First-principles data

Calculations on the Σ9 (552)/(-1-12)[1-10] asymmetric tilt grain boundary in CsCl-type IrAl with r²SCAN yield a shortest Al-Al distance of 2.63 Å, a shortest Al-Ir distance of 2.32 Å and a shortest Ir-Ir distance of 2.76 Å.

Calculations on the Σ11 (441)/(-2-25)[1-10] asymmetric tilt grain boundary in CsCl-type RuAl with r²SCAN yield a shortest Al-Al distance of 2.45 Å, a shortest Al-Ru distance of 2.32 Å and a shortest Ru-Ru distance of 2.67 Å.

Calculations on the Σ67 (337)[1-10] symmetric tilt grain boundary in fcc Al with r²SCAN (remark: a lower structure may exist) yield a shortest Al-Al distance of 2.62 Å.